First-principles data

We ran r2SCAN ΔSCF on a defect pair of oxygen on the sulfur site and tungsten on the molybdenum site in 2H-MoS$_2$ (No. 194) (2H polytype, at the measured lattice, charge 0, atom: Mo with 1 O at 2.08 Å and 5 S at 2.39 to 2.41 Å, 2.1 Å from the defect) (remark: such values missed their lab check, which had only other elements) and found that its Mo 3d XPS chemical shift relative to the defect-free host is 0.22 eV, its Mo 3d BE shift due to initial-state effects, relative to the perfect lattice is 0.23 eV and its final-state term of the Mo 3d CLS (referenced to the defect-free bulk) is -0.01 eV.